r²SCAN+D3(BJ) predicts that BaSeSO6 (#146) (biaxially strained by +1.6% in the (0001) plane, cell otherwise fixed) has an energy relative to the unstrained cell of 1.759 meV/atom and a mean in-plane stress, positive in tension of 0.839 GPa.

PBEsol gives the lithium platinum oxide Li2PtO3 (#12) (under uniaxial strain of +2.25% in the [100] direction, other dimensions fixed) an energy relative to the unstrained cell of 3.085 meV/atom and a uniaxial stress, positive in tension of 4.688 GPa.

LDA predicts that BeAl2Te3Se (#1) (ε_[100] = -1.5%, uniaxial) has an energy relative to the unstrained cell of 0.801 meV/atom and a uniaxial stress, positive in tension of -0.628 GPa.

r²SCAN+D3(BJ) predicts that Cs3RbTe2 (P-4m2) (-1.5% biaxial strain in the (001) plane) has an energy relative to the unstrained cell of 1.434 meV/atom and a mean in-plane stress, positive in tension of -0.271 GPa.

PET-MAD-S 1.6 (machine-learned potential) gives intermetallic Ni3Sn (#139) ((110) in-plane biaxial strain of -1%) an energy relative to the unstrained cell of 2.166 meV/atom and a mean in-plane stress, positive in tension of -2.801 GPa.

PET-OMAD-S+D3(BJ) (machine-learned potential) gives Sn3S5Se (P31m) (+1.5% biaxial strain in the (0001) plane, other dimensions held) an energy relative to the unstrained cell of 4.762 meV/atom and a mean in-plane stress, positive in tension of 2.290 GPa.

PET-OMat-S (machine-learned potential) gives ThSi2-type YSi2 (#141) ((001) in-plane biaxial strain of +0.5%) an energy relative to the unstrained cell of 0.261 meV/atom and a mean in-plane stress, positive in tension of 0.415 GPa.

rev-vdW-DF2 predicts that 1T-HfSe2 (#164) (ε_[1-100] = -1.6%, uniaxial) has an energy relative to the unstrained cell of 2.412 meV/atom and a uniaxial stress, positive in tension of -1.946 GPa.

PET-OMat-S+D3(BJ) (machine-learned potential) gives β-MoSi2 (#180) ((10-10) in-plane biaxial strain of +1.2%) an energy relative to the unstrained cell of 5.722 meV/atom and a mean in-plane stress, positive in tension of 5.675 GPa.

MACE-MPA-0+D3(BJ) (machine-learned potential) predicts that the gallium sulfide GaS (#166) (ε_[11-20] = -2%, uniaxial) has an energy relative to the unstrained cell of 2.914 meV/atom and a uniaxial stress, positive in tension of -2.154 GPa.

PET-MAD-S 1.6+D3(BJ) (machine-learned potential) gives two-layer pseudowollastonite (CaSiO3) (#15) (ε_[001] = +2.4%, uniaxial) an energy relative to the unstrained cell of 2.787 meV/atom and a uniaxial stress, positive in tension of 2.931 GPa.

PET-OMat-S (machine-learned potential) gives tetragonal Ag2CdI4 (#121) ((100) in-plane biaxial strain of +1.2%) an energy relative to the unstrained cell of 0.395 meV/atom and a mean in-plane stress, positive in tension of 0.139 GPa.